Computed values

c-BN, Cr(B), charge -2, spin 5/2, about Td symmetry, nucleus: B with 4 N at 1.55 to 1.57 Å, 4.41 Å from the atom with the most spin, mean of 12 alike; HSE06; e²qQ/h for ¹¹B: -0.25 MHz; EFG asymmetry parameter η: 0.03; net spin within the atom's Voronoi cell: 0.005 electrons; local p-channel spin population (PAW-sphere projection): 0.002 electrons